{"compound": "Ni2PdO4", "space_group": "Cmmm", "method": "optB86b-vdW+SOC", "remark": "not the ground state; doubtful: it includes the strain energy of another functional's geometry", "energy relative to the composition-weighted average of Ni3O4 and Pd3O4 in their Cmmm forms [meV per atom]": 65.68}
{"compound": "NiPd2O4", "space_group": "No. 65", "method": "r2SCAN+rVV10", "remark": "doubtful: the cell and its end members may not have kept one structure", "energy relative to the composition-weighted average of Ni3O4 and Pd3O4 in their Cmmm forms [meV per atom]": -41.57}